Task: estimate the HSEsol result for MgCd3SeTe3 in P3m1 (+1.5% uniaxial strain along [11-20], other dimensions held).
Answer: computed minimum direct energy gap 1.319 eV, strain-induced change in total energy 1.467 meV per atom and uniaxial stress (+ tensile, − compressive) 0.958 GPa